Simulation summary

According to r2SCAN, YMoFe₁₁(121) surface in Imm2, #44 has a γ_surf of 2.3 J m⁻².
At the r2SCAN level, LaMn₂GeN(010) surface in Cmcm, #63 shows a γ_surf of 1.4 J m⁻².
According to r2SCAN, BaCoSi₂(001) surface in Pmmn, #59 (no spin) has a γ_surf of 0.6 J m⁻².
According to r2SCAN+rVV10, RbPb₂F₅(001) surface in Immm, #71 has a γ_surf of 0.3 J m⁻².
At the r2SCAN level, Sc₂FeRu₂Rh₃B₂(101) surface in Pbam, #55 shows a γ_surf of 2.6 J m⁻².
According to r2SCAN, Fe₅Si(101̄3) surface in P3̄m1, #164 has a γ_surf of 2.5 J m⁻².
At the r2SCAN+rVV10 level, stannite Cu₂ZnSiTe₄(101) surface in I4̄2m, #121 shows a γ_surf of 0.6 J m⁻².
At the r2SCAN level, Ti₂CoNi(110) surface in Fm3̄m, #225 shows a γ_surf of 2.0 J m⁻².
According to r2SCAN, the (100) surface of Fe2MnAl in I4/mmm has a γ_surf of 1.9 J m⁻².
At the r2SCAN+rVV10 level, CaCuAs(0001) surface in P6₃/mmc, #194 shows a γ_surf of 1.3 J m⁻².
At the r2SCAN level, antiperovskite Co₃CuN(111) surface shows a γ_surf of 2.0 J m⁻².
At the r2SCAN level, cubic LaTiO₃(110) surface in Pm3̄m, #221 shows a γ_surf of 1.2 J m⁻².
At the PBEsol level, LiPtAl₂(110) surface in Fm3̄m, #225 shows a γ_surf of 1.4 J m⁻².
At the r2SCAN level, Ta₅Ga₂C₃(011̄8) surface in R3̄m, #166 shows a γ_surf of 2.4 J m⁻².
At the r2SCAN level, Ho₆NiSe₅(010) surface in C2/m, #12 (no spin) shows a γ_surf of 0.8 J m⁻².
According to r2SCAN, the (110) surface of Ca2Pd4Ge3 in Cmce has a γ_surf of 1.0 J m⁻².
According to r2SCAN, Mn₁₂Ge₅(101̄0) surface in R32, #155 has a γ_surf of 1.2 J m⁻².
According to r2SCAN, RhAl₂(110) surface in Fd3̄m, #227 has a γ_surf of 1.8 J m⁻².
At the r2SCAN level, the (10-10) surface of LaAlH6 in R-3m shows a γ_surf of 0.6 J m⁻².
At the r2SCAN level, the (010) surface of BeSiAsP in Cc shows a γ_surf of 1.1 J m⁻².
According to r2SCAN+rVV10, the (010) surface of BaCaMgAs2 in Cmc21 has a γ_surf of 0.8 J m⁻².
At the r2SCAN level, Fe₅AlSi₄(011) surface in P2₁2₁2₁, #19 shows a γ_surf of 2.0 J m⁻².
According to r2SCAN, the (101) surface of L10 CoPt in P4/mmm has a γ_surf of 1.8 J m⁻².
At the r2SCAN level, VWO₄(010) surface in Pbcn, #60 shows a γ_surf of 1.3 J m⁻².
At the r2SCAN level, the (101) surface of Y2Ir2Ge in C2/c shows a γ_surf of 1.3 J m⁻².
At the r2SCAN level, Bi₂(TeO₄)(TeO₃)₂(311̄) surface in C2/c, #15 (remark: perhaps lowered by a distortion) shows a γ_surf of 0.3 J m⁻².
According to r2SCAN, RbLiMoO₄(010) surface in Cc, #9 has a γ_surf of 0.4 J m⁻².
At the r2SCAN level, Zr₂Ru₅Si₃(112̄0) surface in R3̄m, #166 shows a γ_surf of 2.1 J m⁻².
At the r2SCAN level, Gd₃Ni₇B₂(101̄0) surface in P6₃/mmc, #194 shows a γ_surf of 1.6 J m⁻².
According to r2SCAN, Fe₅SiB₂(211) surface in I4/mcm, #140 has a γ_surf of 2.5 J m⁻².
According to r2SCAN, Cr₂Th₃N₆(107) surface in I4/mmm, #139 has a γ_surf of 1.6 J m⁻².
At the r2SCAN level, the (201) surface of Sc2CuSi2 in P4/mbm shows a γ_surf of 1.4 J m⁻².